{"formula": "Si₃H₈ adsorbed on Si-terminated tetragonal WSi₂(112) precovered with 9.6 CO per nm²", "case": "periodic surface cell of 1.24 square nanometres", "xc": "rev-vdW-DF2", "remark": "the surface itself rearranges; the layer rearranges into a lower form than its reference; the layer has a lower arrangement that the search missed; the search may have missed a lower arrangement of the layer; may include a further rebuilding of the surface; the layer is metastable", "maximum Si-H bond length within the adsorbate [angstrom]": 1.50, "largest Si-Si bond length inside the adsorbate [angstrom]": 2.35}
{"formula": "Si₂H₆(ads) on Si-terminated t-MoSi₂(112) (F precoverage = 16.9 nm⁻²)", "case": "periodic surface cell of 1.24 square nanometres", "xc": "rev-vdW-DF2", "remark": "the surface itself rearranges; the layer has a lower arrangement that the search missed; may include a further rebuilding of the surface", "maximum Si-H bond length within the adsorbate [angstrom]": 1.50, "intramolecular Si–Si bond length of the adsorbed species [angstrom]": 2.35}